Simulation summary

We ran r2SCAN on the (011) surface of BaP10 (Cmc21) (ending in half a plane of P over 2 P and 2 P and, on the other side, ending in half a plane of P over P) and found that its averaged surface energy E_surf is 0.42 J/m2 and its average isotropic surface stress (positive = tensile) is 0.2 N/m. When a (011̄2) slab of rhombohedral V₂Fe₃Ge₂ (R3m) (top layer a half-occupied layer of Fe, then 2 V and, on the other side, top layer a half-occupied layer of Fe, then 2 Ge) is calculated with r2SCAN, the averaged surface energy E_surf is 2.79 J/m2 and the average isotropic surface stress (positive = tensile) is 1.4 N/m. We ran r2SCAN on a (110) slab of cubic V₃Te (Pm3̄n) (top layer Te, then V and, on the other side, top layer V, then V and V) and found that its averaged surface energy E_surf is 1.77 J/m2 and its average isotropic surface stress (positive = tensile) is 3.6 N/m. We ran r2SCAN on a (110) slab of monoclinic Ta₁₂NbO₃₃ (C2) (top layer O, then a half-occupied layer of O and O and, on the other side, top layer a half-occupied layer of O, then 2 O and Ta) and found that its averaged surface energy E_surf is 0.93 J/m2 and its average isotropic surface stress (positive = tensile) is 3.1 N/m. We ran r2SCAN on a (100) slab of tetragonal Sc₄PdAg₃ (P4/mmm) (top layer PdAg₃, then 4 Sc and, on the other side, top layer 4 Sc, then PdAg₃) and found that its averaged surface energy E_surf is 1.46 J/m2 and its average isotropic surface stress (positive = tensile) is 1.2 N/m. When a (0001) slab of rhombohedral Sb₁₆Te₃ (R3̄m) (top layer Sb, then Sb, Sb, Sb, Sb, Sb, Sb, Sb, Sb, Sb, Sb, Sb and Sb and, on the other side, top layer Te, then Sb) is calculated with r2SCAN+rVV10, the averaged surface energy E_surf is 0.22 J/m2 and the average isotropic surface stress (positive = tensile) is 0.8 N/m. When a (0001) slab of hexagonal Pr₂Zn₆Ge₃ (P6̄2m) (top layer Zn₃Ge₃, then Pr₂Zn₃ and, on the other side, top layer Pr₂Zn₃, then Zn₃Ge₃) is calculated with r2SCAN, the averaged surface energy E_surf is 1.27 J/m2 and the average isotropic surface stress (positive = tensile) is 1.6 N/m. We ran r2SCAN on the (110) surface of Nb3Si2 (P4/mbm) (ending in half a plane of Si over Nb and, on the other side, ending in half a plane of Si over Nb2Si2) and found that its averaged surface energy E_surf is 2.42 J/m2 and its average isotropic surface stress (positive = tensile) is 2.7 N/m. When a (011) slab of orthorhombic SrSnO₃ (strontium stannate) (Imma) (top layer O, then Sn and, on the other side, top layer Sr, then 2 O) is calculated with r2SCAN, the averaged surface energy E_surf is 1.80 J/m2, the energy of filled surface states above the top of the valence band is 0.83 eV and the average isotropic surface stress (positive = tensile) is -0.1 N/m. We ran r2SCAN on a (101̄1) slab of hexagonal Cr₂GaN (P6₃/mmc) (top layer Cr, then N and, on the other side, top layer Ga, then Cr and N) and found that its averaged surface energy E_surf is 1.55 J/m2 and its average isotropic surface stress (positive = tensile) is 1.3 N/m. When a (001) slab of tetragonal LaIr₂Ge₂ (P4/nmm) (top layer a half-occupied layer of La, then Ir and, on the other side, top layer a half-occupied layer of La, then Ge) is calculated with r2SCAN, the averaged surface energy E_surf is 1.56 J/m2 and the average isotropic surface stress (positive = tensile) is 1.5 N/m. When a (101̄0) slab of rhombohedral Li₈TaNb₇O₂₄ (R3) (top layer 4 O, then Li₄TaNb₃O₄ and, on the other side, top layer 4 O, then Li₄Nb₄O₄) is calculated with r2SCAN, the averaged surface energy E_surf is 1.19 J/m2, the energy of filled surface states above the top of the valence band is 0.20 eV, the bulk CBM minus lowest unoccupied surface-state energy is 0.56 eV and the average isotropic surface stress (positive = tensile) is -0.1 N/m.